First-principles data

- amorphous In-Ga-Zn oxide (In:Ga:Zn = 4:2:3), O atom (bonded to 1 In and 2 Ga; 3.25 Å from the defect) at interstitial H (charge -1; as a hydroxyl; nearest metals Zn at 2.5 Å, In at 2.7 Å, In at 2.7 Å, In at 2.9 Å and Ga at 3.1 Å): HSE06 on r2SCAN geometries (remark: such values missed their lab check; a learned potential made the glass; it may ionize in a larger cell; metals trap two of the electrons, and in HSE06 such forms are almost never as stable as charge +1) ¹⁷O QCC (C_Q) 5.70 MHz